DFT results

Calculations on Th3Ir2ZnGa3 (P-62m) (no spin) with r2SCAN yield a formation energy per atom of -0.80 eV per atom. Measurements on Mg3Si2O5(OH)4 (P31m) find a density of 2.55 g/cm³ (lizardite). Calculations on lizardite-1T (Mg3Si2O5(OH)4) with r2SCAN+rVV10 yield a density ρ of 2.62 g/cm^3, an energy relative to competing phases of -6 meV/atom and a cohesive energy of the solid of 5.24 eV per atom.